GGA-PBE run on rutile TiO2 (P42/mnm), +1.5% biaxial strain in the (001) plane finished: lowest optical phonon at the zone centre (negative if imaginary) = -124.0 cm⁻¹, mean electronic relative permittivity = 7.825, long-wavelength refractive index (mean over directions) = 2.797; vs lab value: unstrained TiO2 (rutile, P42/mnm): electronic permittivity = 7.3 (square of refractive index), refractive index = 2.75 (visible light)
revPBE+D3(BJ) run on wurtzite aluminum monophosphide, biaxial ε∥ = -1%, (0001) plane finished: lowest optical phonon at the zone centre (negative if imaginary) = 93.53 cm⁻¹, mean electronic relative permittivity = 8.067; vs lab value: unstrained AlP (F-43m): electronic permittivity = 7.5 (300 K)
WC run on AlH3 (R-3c), at 3 GPa finished: lowest optical phonon at the zone centre (negative if imaginary) = 275.2 cm⁻¹
GGA-PBEsol run on hexagonal lutetium orthoaluminate (P63/mmc) finished: lowest optical phonon at the zone centre (negative if imaginary) = 79.22 cm⁻¹, mean electronic relative permittivity = 3.901, long-wavelength refractive index (mean over directions) = 1.975, birefringence (extraordinary less ordinary index) = -0.057; vs lab value: LuAlO3 (Pnma): refractive index = 1.94 (298 K, Ce-activated)
PET-OMAD-S (machine-learned potential) run on Al3Ta3N8 (R-3m) finished: lowest optical phonon at the zone centre (negative if imaginary) = 95.34 cm⁻¹
PBE+D3(BJ) run on trigonal zinc scandium sulfide Zn2Sc2S5 (P-3m1) finished: lowest optical phonon at the zone centre (negative if imaginary) = 48.61 cm⁻¹
PET-OMat-S (machine-learned potential) run on orthorhombic hafnium palladium silicide HfPdSi2 (Pmc21) finished: lowest optical phonon at the zone centre (negative if imaginary) = 71.06 cm⁻¹
SevenNet-0 (machine-learned potential) run on rhombohedral ruthenium nickel silicide RuNi4Si10 (R-3m) finished: lowest optical phonon at the zone centre (negative if imaginary) = 33.64 cm⁻¹
MACE-MPA-0 (machine-learned potential) run on trigonal ruthenium zirconium molybdenum nitride RuZrMo4N6 (P3m1) finished: lowest optical phonon at the zone centre (negative if imaginary) = 60.98 cm⁻¹
SevenNet-l3i5 (machine-learned potential) run on trigonal indium gallium aluminum arsenide InGaAlAs3 (P3m1) finished: lowest optical phonon at the zone centre (negative if imaginary) = 49.98 cm⁻¹
GGA-PBEsol run on trigonal cesium rubidium bromide CsRbBr2 (P-3m1) finished: lowest optical phonon at the zone centre (negative if imaginary) = 45.93 cm⁻¹, mean electronic relative permittivity = 2.638
GGA-PBEsol run on AlWCO (P3m1) finished: lowest optical phonon at the zone centre (negative if imaginary) = 112.6 cm⁻¹
SevenNet-0 (machine-learned potential) run on hafnium(IV) sulfide, two-dimensional structure finished: lowest optical phonon at the zone centre (negative if imaginary) = 149.2 cm⁻¹
MACE-MPA-0 (machine-learned potential) run on YGaN2 (P4/mmm) finished: lowest optical phonon at the zone centre (negative if imaginary) = -250.9 cm⁻¹
GGA-PBEsol run on rhombohedral strontium calcium fluoride SrCaF4 (R-3m), biaxial ε∥ = +3%, (0001) plane finished: lowest optical phonon at the zone centre (negative if imaginary) = 109.3 cm⁻¹
GGA-PBE run on cubic calcium gold arsenide Ca2AuAs (Fm-3m), biaxial ε∥ = -3%, (110) plane finished: lowest optical phonon at the zone centre (negative if imaginary) = 55.87 cm⁻¹